Calculated properties

Formula, Symmetry, System, Theory, Result
ordered Sn0.5Ge0.5S, Pmc2_1, "ultrathin sheet, 3 layers thick", rev-vdW-DF2, average distance from each atom to its closest neighbor 2.507 Å; thickness d from the bottommost to the topmost atom 13.68 Å; mean interlayer d-spacing 5.447 Å
cesium (Cs), P6_3/mmc, "(0001) face, 8.8 Å thick film", DFT-PBE, average distance from each atom to its closest neighbor 5.463 Å; extent of the slab's atomic coordinates along the surface normal 4.424 Å; shortest interatomic contact 5.463 Å
AgCuAl intermetallic, P3m1, "(11-20) face, 4.2 Å thick film", DFT-PBEsol, average distance from each atom to its closest neighbor 2.535 Å; extent of the slab's atomic coordinates along the surface normal 2.896 Å; shortest interatomic contact 2.400 Å
SrAgAs (strontium silver arsenide), P6_3/mmc, "(11-20) face, 6.7 Å thick film", DFT-r2SCAN, average distance from each atom to its closest neighbor 2.752 Å; extent of the slab's atomic coordinates along the surface normal 4.852 Å; shortest interatomic contact 2.533 Å
(001)-oriented FeB-type titanium monosilicide surface, -, 10.0 Å thick film, DFT-PBE, average distance from each atom to its closest neighbor 2.471 Å; extent of the slab's atomic coordinates along the surface normal 9.213 Å; shortest interatomic contact 2.386 Å
MoTi intermetallic, Pm-3m, "(110) face, 4.4 Å thick film", DFT-PBEsol, average distance from each atom to its closest neighbor 2.555 Å; extent of the slab's atomic coordinates along the surface normal 2.121 Å; shortest interatomic contact 2.555 Å
ZrSn3Se8 (zirconium tin selenide), P-3m1, "ultrathin sheet, 2 layers thick", r2SCAN+D3(BJ), average distance from each atom to its closest neighbor 2.698 Å; thickness d from the bottommost to the topmost atom 9.401 Å; mean interlayer d-spacing 6.232 Å
Ta2NbC3, Immm, "(001) surface, 9.4 Å film", DFT-PBEsol, average distance from each atom to its closest neighbor 2.162 Å; extent of the slab's atomic coordinates along the surface normal 7.919 Å; shortest interatomic contact 2.089 Å
Ti2Sn, P63/mmc, "(11-20) surface, 7.0 Å film", DFT-PBEsol, average distance from each atom to its closest neighbor 2.757 Å; extent of the slab's atomic coordinates along the surface normal 5.360 Å; shortest interatomic contact 2.707 Å
scandium aluminate (ScAlO3), R3c, "(11-20) face, 10.1 Å thick film", DFT-PBEsol, average distance from each atom to its closest neighbor 1.898 Å; extent of the slab's atomic coordinates along the surface normal 9.207 Å; shortest interatomic contact 1.809 Å
bismuth antimonide (BiSb), R3m, "(11-20) face, 4.5 Å thick film", DFT-PBE, average distance from each atom to its closest neighbor 3.010 Å; extent of the slab's atomic coordinates along the surface normal 2.414 Å; shortest interatomic contact 3.010 Å
In5P3As2, I-4m2, "(100) surface, 6.3 Å film", DFT-PBEsol, average distance from each atom to its closest neighbor 2.560 Å; extent of the slab's atomic coordinates along the surface normal 4.827 Å; shortest interatomic contact 2.525 Å
PdNiGe2, Pmn21, "(100) surface, 7.1 Å film", DFT-PBE, average distance from each atom to its closest neighbor 2.393 Å; extent of the slab's atomic coordinates along the surface normal 5.307 Å; shortest interatomic contact 2.315 Å
ordered In0.5Ga0.5Se, Cm, "ultrathin sheet, 1 layer thick", PBE+D3(BJ), average distance from each atom to its closest neighbor 2.514 Å; thickness d from the bottommost to the topmost atom 5.156 Å; lattice parameter a 3.881 Å; lattice parameter b 6.743 Å
(11-20)-oriented VNbCO surface, R3m, 6.1 Å thick film, DFT-r2SCAN, average distance from each atom to its closest neighbor 1.981 Å; extent of the slab's atomic coordinates along the surface normal 4.890 Å; shortest interatomic contact 1.918 Å
W2MoS6 (tungsten molybdenum sulfide), Cm, "ultrathin sheet, 1 layer thick", r2SCAN+D3(BJ), average distance from each atom to its closest neighbor 2.403 Å; thickness d from the bottommost to the topmost atom 3.120 Å; lattice parameter a 3.172 Å; lattice parameter b 16.49 Å
RhCoPt2 intermetallic, C2/m, "(010) face, 8.1 Å thick film", DFT-PBEsol, average distance from each atom to its closest neighbor 2.550 Å; extent of the slab's atomic coordinates along the surface normal 6.646 Å; shortest interatomic contact 2.424 Å
SiGeN2O, P21, "(100) surface, 14.5 Å film", DFT-PBE, average distance from each atom to its closest neighbor 1.705 Å; extent of the slab's atomic coordinates along the surface normal 13.04 Å; shortest interatomic contact 1.623 Å
NiSi, Pmmn, "(001) surface, 9.4 Å film", DFT-PBEsol, average distance from each atom to its closest neighbor 2.337 Å; extent of the slab's atomic coordinates along the surface normal 7.867 Å; shortest interatomic contact 2.336 Å
RuRhAl2 intermetallic, P4/mmm, "(110) face, 6.4 Å thick film", DFT-PBE, average distance from each atom to its closest neighbor 2.566 Å; extent of the slab's atomic coordinates along the surface normal 4.278 Å; shortest interatomic contact 2.524 Å
tin antimonide (SnSb), P4/mmm, "(100) face, 9.3 Å thick film", DFT-PBE, average distance from each atom to its closest neighbor 2.997 Å; extent of the slab's atomic coordinates along the surface normal 6.055 Å; shortest interatomic contact 2.966 Å
(010)-oriented ZrHf2CN2 surface, Imm2, 6.9 Å thick film, DFT-PBE, average distance from each atom to its closest neighbor 2.224 Å; extent of the slab's atomic coordinates along the surface normal 4.696 Å; shortest interatomic contact 2.160 Å
ordered PtGe0.5Si0.5, -, "(100)-cut slab, ~7 Å thick, indexed on the ordered crystal's axes, outermost Ge replaced by Ti", DFT-PBEsol, average distance from each atom to its closest neighbor 2.425 Å; thickness d from the bottommost to the topmost atom 5.547 Å; distance from a substituted site to the nearest host atom in the film 2.502 Å
LaAgOS, P4/nmm, "(100) surface, 16.4 Å film", DFT-PBE, average distance from each atom to its closest neighbor 2.466 Å; extent of the slab's atomic coordinates along the surface normal 14.29 Å; shortest interatomic contact 2.225 Å
(11-20)-oriented ordered Mg0.5Zn0.5O surface, P3m1, 6.5 Å thick film, DFT-PBEsol, average distance from each atom to its closest neighbor 1.905 Å; extent of the slab's atomic coordinates along the surface normal 4.978 Å; shortest interatomic contact 1.864 Å
TiNiSi2 (titanium nickel silicide), Pmn2_1, "(100) face, 3.8 Å thick film", DFT-PBEsol, average distance from each atom to its closest neighbor 2.360 Å; extent of the slab's atomic coordinates along the surface normal 2.265 Å; shortest interatomic contact 2.274 Å
(001)-oriented Al4GeO8 surface, C2/m, 22.7 Å thick film, DFT-PBEsol, average distance from each atom to its closest neighbor 1.794 Å; extent of the slab's atomic coordinates along the surface normal 21.91 Å; shortest interatomic contact 1.718 Å
Fe2CoNi, Pmmm, "(110) surface, 3.9 Å film", DFT (LDA), average distance from each atom to its closest neighbor 2.318 Å; extent of the slab's atomic coordinates along the surface normal 2.199 Å; shortest interatomic contact 2.307 Å
(11-20)-oriented Co2PBr surface, P-6m2, 4.9 Å thick film, DFT-PBE, average distance from each atom to its closest neighbor 2.191 Å; extent of the slab's atomic coordinates along the surface normal 5.002 Å; shortest interatomic contact 2.137 Å
CoPd2Ni2 intermetallic, I4mm, "(110) face, 7.4 Å thick film", DFT-PBEsol, average distance from each atom to its closest neighbor 2.445 Å; extent of the slab's atomic coordinates along the surface normal 5.753 Å; shortest interatomic contact 2.310 Å
(110)-oriented half-Heusler SnAuY surface, F-43m, 7.0 Å thick film, DFT-r2SCAN, average distance from each atom to its closest neighbor 2.860 Å; extent of the slab's atomic coordinates along the surface normal 5.138 Å; shortest interatomic contact 2.807 Å
CoCuAl2 intermetallic, Pmc2_1, "(010) face, 10.2 Å thick film", DFT-PBE, average distance from each atom to its closest neighbor 2.448 Å; extent of the slab's atomic coordinates along the surface normal 9.171 Å; shortest interatomic contact 2.411 Å